First-principles data

Calculations on Hf2CrIn [P4/mmm, #123] with DFT-HSE06 yield a density of states within about 0.2 eV of the Fermi level of 0.368 states/eV per atom, a mean Fermi velocity of 4.570 10⁵ m/s, a shear modulus (Hill average) of 44.10 GPa, a Young's modulus (Hill average) of 118.4 GPa, an elastic constant C11 of 225.8 GPa and an elastic constant C12 of 73.97 GPa.
Calculations on WF5 [C2/c, #15] with optB88-vdW yield a volume of 12.7 Å³ per atom.
With DFT-r2SCAN, we obtain for W2CoCu [Pmm2] an energy of formation of 0.30 eV per atom.
Calculations on Mg3Rh2PdIn3 [P-62m] with DFT-HSE06 yield a density of states within about 0.2 eV of the Fermi level of 0.350 states/eV per atom.
With PET-OMat-S (machine-learned potential), we obtain for TlZrS2Cl [P21/m, #11] a bulk modulus of 27 GPa.
Calculations on MgLa2HfO6 [R-3, #148] with PET-OMAD-S (machine-learned potential) yield a shear modulus (Hill average) of 64.58 GPa, a Young's modulus (Hill average) of 163.0 GPa, an elastic constant C11 of 227.8 GPa, an elastic constant C12 of 112.6 GPa, an elastic constant C13 of 40.14 GPa and an elastic constant C33 of 201.1 GPa.
With DFT-r2SCAN, we obtain for W3Ag [Pm-3m] an energy of formation of 0.59 eV per atom.
With DFT-PBEsol, we obtain for NaLiSe [F-43m, #216] a volume of 22.1 Å³ per atom.
Calculations on full-Heusler MnFe2Si with DFT (LDA) yield a net moment of 0.75 μB per atom. Experiment gives it a saturation moment per atom of 0.44 μB (L21, spontaneous magnetisation at 4.2 or 5 K).
Calculations on Ga5As4Sb [Imm2, #44] with DFT-PBEsol yield a volume of 23.8 Å³ per atom.
With DFT-HSE06, we obtain for Ca2PtAuP2 [P-6m2, #187] ((001)-plane biaxial strain: +4.5%, cell clamped out of plane) a lowest optical phonon at the zone centre (negative if imaginary) of 39.56 cm⁻¹.
Calculations on NiAg4Al5 [P4/mmm] with LAK (remark: doubtful: it includes the strain energy of another functional's geometry) yield an energy of formation of 0.00 eV per atom.
Calculations on CsSnH [P21/m, #11] with DFT-PBEsol yield a hole mass (harmonic mean over directions) of 1.230 m_e, a shear modulus (Hill average) of 5.90 GPa, a Young's modulus (Hill average) of 15.25 GPa, a Poisson's ratio (Hill average) of 0.292 and a longitudinal speed of sound in a polycrystal of 2.150 km/s.
Calculations on WTi5C6 [P-6m2, #187] (with the lattice vectors of WMo5C6) with optB88-vdW yield a calculated band gap of 0.00 eV.
With DFT-PBEsol, we obtain for VTe2 [P-3m1, #164] a net moment of 0.39 μB per atom.
With DFT-r2SCAN, we obtain for Cd4SSe2Te [R3m, #160] an energy of formation of -0.59 eV per atom.